cadmium diarsenide [I4_122]; DFT-LDA; ΔEf: 0.0 eV per atom [experiment: formation enthalpy = -4.2 kcal/mol (298 K)]
MnFe2Si [Fm-3m]; PET-OMat-S (machine-learned potential); ΔEf: -0.4 eV per atom
Cu2Ag [Cmcm]; optB88-vdW (remark: doubtful: it includes the strain energy of another functional's geometry); ΔEf: 0.1 eV per atom
ordered Ti3Te0.5S0.5 [Amm2], (1,1) superlattice; HSE; ΔEf: -0.6 eV per atom
Pt3Ni3Mo2 [R-3m], (1,1) superlattice; GGA-PBEsol; ΔEf: 0.0 eV per atom
Pt2Mo-type Ni2Mo [Immm]; mBEEF; ΔEf: -0.1 eV per atom
AlCo3 [Fm-3m]; MACE-MPA-0 (machine-learned potential); ΔEf: -0.2 eV per atom
V3Ti [P4/nmm]; HSE; ΔEf: 0.0 eV per atom
Ru3P2 [P-3m1]; PET-OMAD-S (machine-learned potential); ΔEf: -0.5 eV per atom
In4AuAg [P4/nbm], (1,1) superlattice; r2SCAN-L (remark: doubtful: it includes the strain energy of another functional's geometry); ΔEf: -0.1 eV per atom
Ni2PtCoIr4 [P-4m2], (2,2) superlattice; r2SCAN+rVV10; ΔEf: 0.1 eV per atom
Sc4Te2SeS [R3m], (2,2) superlattice; GGA-PBEsol; ΔEf: -1.5 eV per atom
Sb3TeS [P2/c], 2 + 2 superlattice; SCAN (remark: doubtful: it includes the strain energy of another functional's geometry); ΔEf: -0.1 eV per atom
BaZnO2 [R-3m]; r²SCAN; ΔEf: -2.1 eV per atom
GaInCu2O4 [R-3m], (1,1) superlattice; HSE; ΔEf: -1.3 eV per atom
MgGaZn2 [C2/m]; r2SCAN-L (remark: doubtful: it includes the strain energy of another functional's geometry); ΔEf: 0.0 eV per atom
Bi4Pt2Rb3Cs [Amm2]; PET-OMat-S (machine-learned potential); ΔEf: -0.3 eV per atom
ZnHg5S2Te4 [P3m1]; r²SCAN; ΔEf: -0.2 eV per atom
SiSSe [C2/m]; SCAN+rVV10 (remark: doubtful: it includes the strain energy of another functional's geometry); ΔEf: -0.6 eV per atom
Cu2NaKSe2 [P-3m1]; PET-OMAD-S (machine-learned potential); ΔEf: -0.6 eV per atom
NiPt2Hf3 [P2_1/m]; r2SCAN-L (remark: doubtful: it includes the strain energy of another functional's geometry); ΔEf: -0.9 eV per atom
Al2ZnV [I-4m2]; vdW-DF (remark: doubtful: it includes the strain energy of another functional's geometry); ΔEf: -0.1 eV per atom
Au2In2Sb [P-3m1]; rMS-RPBEl (remark: doubtful: it includes the strain energy of another functional's geometry); ΔEf: -0.1 eV per atom
W2MnMgO8 [P-1], (2,2) superlattice; r2SCAN+rVV10 (remark: not the ground state); ΔEf: -2.5 eV per atom
ordered Hf0.5Zr0.5Nb [Cmm2]; GGA-PBEsol; ΔEf: 0.1 eV per atom
Sr2MnZnO2Se2 [P3m1]; rSCAN (remark: doubtful: it includes the strain energy of another functional's geometry); ΔEf: -2.0 eV per atom
Zn2Mg2S2SeTe [Pm], (2,2) superlattice; GGA-PBEsol; ΔEf: -0.9 eV per atom
Nb2InScO8 [P2_1], (2,2) superlattice; HSE; ΔEf: -2.7 eV per atom
MoVHf8 [P2_1/m], (2,2) superlattice; GGA-PBEsol; ΔEf: 0.1 eV per atom
Ga2PdLa [Cmcm]; PET-MAD-S 1.6 (machine-learned potential); ΔEf: -0.8 eV per atom
Cu2Y2Sr2SeSTe4 [Amm2]; MACE-MPA-0 (machine-learned potential); ΔEf: -1.3 eV per atom
AlRe2V2W [Pm], (2,2) superlattice; rMS-RPBEl (remark: doubtful: it includes the strain energy of another functional's geometry); ΔEf: -0.1 eV per atom